Computed values

At the DFT (LDA) level, a neutral germanium vacancy (site 6 of 9) in trigonal ordered Ge₀.₇₅Si₀.₂₅ (P3m1) (cell size N_atoms = 48) shows a calculated energy gap between occupied and unoccupied states of 0.000 eV.
According to DFT-PBE, a substitutional germanium impurity at the phosphorus site (site 5 of 5) in trigonal In₆P₅As (P3m1) (substituted fraction x = 1/15) has a calculated energy gap between occupied and unoccupied states of 0.000 eV.
According to optB88-vdW, a neutral nitrogen vacancy in a sheet of AlN (cell size N_atoms = 32) has a calculated energy gap between occupied and unoccupied states of 0.000 eV.
At the WC level, a neutral ruthenium vacancy in tetragonal RuAl₂ (I4/mmm) (cell size N_atoms = 27) shows a calculated energy gap between occupied and unoccupied states of 0.000 eV.
According to DFT-HSE06, a substitutional nitrogen impurity at the oxygen site (6-fold site) in hexagonal La₂O₃ (P3̄m1) (+1.5% biaxial strain in the (0001) plane, 1/18 doping) has a calculated energy gap between occupied and unoccupied states of 2.070 eV, a net μ_spin per cell of 1 Bohr magnetons and a maximum local spin moment of 0.559 Bohr magnetons.
At the WC level, a substitutional carbon impurity at the nitrogen site (site 3 of 3) in rhombohedral YSc₄N₅ (R3̄m) (20% C doping) shows a calculated energy gap between occupied and unoccupied states of 0.000 eV.
According to mBJ, a substitutional nitrogen impurity at the oxygen site (site 1 of 2) in orthorhombic ordered Ge₀.₅Si₀.₅O₂ (C222₁) (12.5% N doping) has a calculated energy gap between occupied and unoccupied states of 4.951 eV.
At the DFT (LDA) level, P substituting for Si (site 2 of 5) in SnSi5 (P3m1) (1 in 20) shows a calculated energy gap between occupied and unoccupied states of 0.000 eV.
According to HSEsol, a substitutional vanadium impurity at the zirconium site (site 1 of 2) in a sheet of Zr₂N₂ClBr (substituted fraction x = 1/8) has a calculated energy gap between occupied and unoccupied states of 2.142 eV and a maximum local spin moment of 0.998 Bohr magnetons.
In experiments on undoped Cu2CdSnS4 (I-42m), the band gap is 1.37 eV. According to DFT-PBE, P substituting for S in stannite Cu2CdSnS4 (I-42m) (1 in 16) has a calculated energy gap between occupied and unoccupied states of 0.000 eV and a calculated largest energy gap near the Fermi level of 0.217 eV.
At the DFT-HSE06 level, a substitutional phosphorus impurity at the sulfur site in trigonal ordered CdS₀.₅Se₀.₅ (P3m1) (substituted fraction x = 1/9) (remark: doubtful: the step to a band edge, which was taken from another method's bands, may not hold here) shows a calculated energy gap between occupied and unoccupied states of 0.118 eV.
According to PBE+D3, Si substituting for Sb (site 2 of 2) in Ga3As2Sb (P3m1) (1 in 6) has a calculated energy gap between occupied and unoccupied states of 0.000 eV.
At the DFT-PBE level, monoclinic Sc₅AlN₆ (P2/m) shows a calculated energy gap between occupied and unoccupied states of 0.138 eV.
At the DFT-HSE06 level, P substituting for C (site 3 of 6) in HfSiC2 (P3m1) (16.7% P) shows a calculated energy gap between occupied and unoccupied states of 0.000 eV.
At the DFT-PBE level, a neutral arsenic vacancy (site 2 of 3) in monoclinic ordered GaP₀.₄As₀.₆ (Cm) (cell size N_atoms = 30) shows a calculated energy gap between occupied and unoccupied states of 0.000 eV.
At the DFT-PBEsol level, a neutral chlorine vacancy in trigonal Ca₂AsCl (P3m1) (36-atom supercell, +1.5% in-plane biaxial strain, (0001)-oriented in the ordered crystal's frame) shows a calculated energy gap between occupied and unoccupied states of 0.268 eV.
At the DFT (LDA) level, a neutral indium vacancy (site 4 of 4) in monoclinic ordered In₀.₈Ga₀.₂P (Cm) (cell size N_atoms = 30) shows a calculated energy gap between occupied and unoccupied states of 0.000 eV.
At the DFT-PBEsol level, a substitutional nitrogen impurity at the oxygen site (site 8 of 8) in trigonal ordered Mg₀.₁₂₅Zn₀.₈₇₅O (P3m1) (12.5% N doping) shows a calculated energy gap between occupied and unoccupied states of 0.000 eV.
At the DFT-r2SCAN level, tetragonal ordered InP₀.₅Sb₀.₅ (P4̄m2) shows a calculated energy gap between occupied and unoccupied states of 0.115 eV.
According to DFT-HSE06, a substitutional niobium impurity at the zirconium site in trigonal ordered Hf₀.₅Zr₀.₅S₂ (P3̄m1) (substituted fraction x = 1/9) has a calculated energy gap between occupied and unoccupied states of 0.692 eV and a maximum local spin moment of 0.589 Bohr magnetons.
According to PBE+D3, a substitutional lead impurity at the aluminum site in trigonal AlB₂P₃ (P3m1) (substituted fraction x = 1/4) has a calculated energy gap between occupied and unoccupied states of 0.000 eV.
At the DFT-HSE06 level, a substitutional arsenic impurity at the phosphorus site (3-fold site) in monoclinic Au₂P₃ (C2/m) (5.56% As doping) shows a calculated energy gap between occupied and unoccupied states of 0.104 eV.
According to SCAN, a substitutional oxygen impurity at the fluorine site in trigonal Li₃FeF₆ (P3̄1m) (5.56% O doping) has a calculated energy gap between occupied and unoccupied states of 1.319 eV.
According to DFT-HSE06, a neutral carbon vacancy (3-fold site) in hexagonal ZrSiC₂ (P6₃mc) (cell size N_atoms = 32) has a calculated energy gap between occupied and unoccupied states of 0.000 eV.